Q: What does r2SCAN give for Ir2LiTa (Fm-3m)?
A: The formation energy is -0.68 eV per atom.

Task: estimate the r²SCAN+U+rVV10 result for FeMoO4Br (Imm2).
Answer: calculated band gap 1.93 eV

Q: What does r2SCAN give for AlHgSc2 (Fm-3m)?
A: The volume is 20.6 Å³ per atom.

Q: What does r²SCAN+U give for lithium zinc silicate (I-42m)?
A: The magnetic moment is 0.00 μB per atom.